First-principles data

| compound | symmetry | functional | result |
|---|---|---|---|
| La2Cr3O12 | Fddd, #70 | r²SCAN shifted to the HSE06 gap | n_∞ 2.05; clamped-ion dielectric permittivity ε(∞) 4.21; index of refraction at 589 nm 2.13; long-wavelength birefringence 0.107; optical birefringence at 589 nm 0.117; ν_d 17 |
| Mn2P3O10 | P-1, #2 | r²SCAN+U shifted to the HSE06 gap | n_∞ 1.64; clamped-ion dielectric permittivity ε(∞) 2.68; index of refraction at 589 nm 1.73; long-wavelength birefringence 0.198; optical birefringence at 589 nm 0.339; lowest photon energy with direct absorption coefficient α_dir ≥ 1 μm⁻¹ 2.61 eV |
| MgVN2 | P2/c, #13 | r²SCAN shifted to the HSE06 gap | n_∞ 3.37; clamped-ion dielectric permittivity ε(∞) 11.4; index of refraction at 589 nm 5.07; long-wavelength birefringence 1.233; optical birefringence at 589 nm 4.084; lowest photon energy with direct absorption coefficient α_dir ≥ 1 μm⁻¹ 1.65 eV |
| Li2Tl2USe4 | C2/m, #12 | r²SCAN+rVV10 shifted to the HSE06 gap | n_∞ 2.48; clamped-ion dielectric permittivity ε(∞) 6.14; index of refraction at 589 nm 2.62; long-wavelength birefringence 0.063; optical birefringence at 589 nm 0.113; lowest photon energy with direct absorption coefficient α_dir ≥ 1 μm⁻¹ 2.64 eV |
| Na2UPuBr8 | P2/m | r²SCAN+U shifted to the HSE06 gap | n_∞ 1.80; clamped-ion dielectric permittivity ε(∞) 3.25; index of refraction at 589 nm 1.77; long-wavelength birefringence 0.122; optical birefringence at 589 nm 0.114; lowest photon energy with direct absorption coefficient α_dir ≥ 1 μm⁻¹ 1.72 eV |
| CdGeN2 | Pna21 | r²SCAN shifted to the HSE06 gap | n_∞ 2.34; clamped-ion dielectric permittivity ε(∞) 5.50; index of refraction at 589 nm 2.50; long-wavelength birefringence 0.033; optical birefringence at 589 nm 0.017; lowest photon energy with direct absorption coefficient α_dir ≥ 1 μm⁻¹ 2.34 eV |
| SrPb2MnCl8 | P2/m | r²SCAN+U+rVV10 shifted to the HSE06 gap | n_∞ 1.90; clamped-ion dielectric permittivity ε(∞) 3.59; index of refraction at 589 nm 1.95; long-wavelength birefringence 0.027; optical birefringence at 589 nm 0.026; ν_d 25 |
| LiTlTcCl6 | P-31c, #163 | r²SCAN+rVV10 shifted to the HSE06 gap | n_∞ 2.02; clamped-ion dielectric permittivity ε(∞) 4.08; index of refraction at 589 nm 2.16; long-wavelength birefringence 0.048; optical birefringence at 589 nm 0.076; lowest photon energy with direct absorption coefficient α_dir ≥ 1 μm⁻¹ 2.70 eV |